Simulation summary

Task: estimate the transition-state theory on optB88-vdW//r²SCAN+rVV10 (no better than guessing on published processes) result for the initial uptake of tetrakis(dimethylamido)hafnium after the inhibitor hexamethyldisilazane (100 Pa; a layer with a one-molecule gap in each cell wherever it stays) on bare Ru(0001) versus amorphous HfO2 with 6.7 OH per nm² (precursor at 10 Pa) (remark: r2SCAN+rVV10 missed its lab check on sticking probabilities; first steps on ideal surfaces, not a film's selectivity; one patch of a glass that a learned potential made; this approach missed its lab check on selectivity).
Answer: decadic logarithm of the uptake rate ratio r(Ru(0001))/r(HfO₂) at 150 °C 0.0 and decadic logarithm of the uptake rate ratio r(Ru(0001))/r(HfO₂) at 250 °C 0.1